DFT results

PtSn2HfS8 (P3m1) / G0W0+BSE / median energy of the optical transitions: 4.760 eV
Al4CO4 (Cmc21) / HSE06+BSE / median energy of the optical transitions: 8.539 eV
In2BiLaO6 (Pmn2_1), +1% biaxial strain in the (010) plane / DFT (PBEsol) / median energy of the optical transitions: 6.266 eV / energy relative to the unstrained cell: 1.486 meV/atom / mean in-plane stress, positive in tension: 1.907 GPa
SnMgSSe (P6_3mc), on the lattice of CdSnSSe / r2SCAN+rVV10 / median energy of the optical transitions: 4.548 eV